r2SCAN gives SnOF2 (P21) a volume per atom of 13 Å³/atom.
r2SCAN+rVV10 predicts that BaCuCrTe₃ (P2₁/m) has a volume per atom of 28 Å³/atom.
r2SCAN predicts that FeIr₂ (Cm) has a volume per atom of 14 Å³/atom.
r2SCAN gives LaSeS (I4/mmm) a volume per atom of 24 Å³/atom.
r2SCAN predicts that La₂ScPd₃Ge₄ (P4̄m2) has a volume per atom of 20 Å³/atom.
r2SCAN+rVV10 gives ordered Tl₂Te₀.₅Se₀.₅ (P2₁/m) a volume per atom of 31 Å³/atom.
r2SCAN gives Ra₂OsH₆ (Fm3̄m) a volume per atom of 16 Å³/atom.
r2SCAN gives Cu2HfTeSeS (C2/m) a volume per atom of 23 Å³/atom.